DFT results

At the r2SCAN level, LiGaSnSe₄ (Ama2, no. 40) shows an electron band mass of 0.18 mₑ.

When unstrained Mn2N (orthorhombic, Pbcn) is measured, the ordered moment is 1.6 μB (for Mn, 120 K). At the WC level, Mn2N (Pnnm) (+2% biaxial strain in the (001) plane, other dimensions held) shows a density of electronic states g(E) within roughly 0.2 eV on either side of the Fermi level of 0.621 states/eV per atom, a spin polarization near E_F of -18.56 % and a maximum atom-resolved spin moment of 2.313 μB.